Simulation summary

RuIn3, (100)-oriented film, ~7 Å thick, outermost In replaced by Pb by GGA-PBEsol → work function 4.15 eV